Simulation summary

Crystal; Case; Functional; Remark; Common logarithm of the reaction probability per molecule striking the surface from the gas at 300 °C
reaction Cu(P(CH3)3)(acac)* → Cu(acac)* + P(CH3)3* on Al-terminated θ-CuAl2(001); acac: acetylacetonate; harmonic transition-state theory on RPBE//rev-vdW-DF2; the barrier may be far too high, as the path may not begin at the reactant's lowest pose; -0.1